DFT results

Cd2TlAsTe (No. 156) / r²SCANh / calculated min. direct gap: 1.01 eV / D_calc: 6.99 g/cm^3
SrAl2Se4 (I422) / r2SCAN / calculated min. direct gap: 3.72 eV